PBEsol+DMFT gives MoAs2 [P63/mmc] a highest long-lived on-site d-electron moment in the paramagnetic (PM) phase of 0.030 μ_B, a highest instantaneous on-site magnetic moment of the d electrons of 1.751 μ_B and a quasiparticle mass renormalization of 1.085. GFN1-xTB (tight binding) predicts that fcc iridium (-1.6% isotropic strain within the (111) plane) has an energy difference ΔE with respect to the unstrained lattice of 8.812 meV/atom and an average in-plane stress (tensile positive) of -6.490 GPa.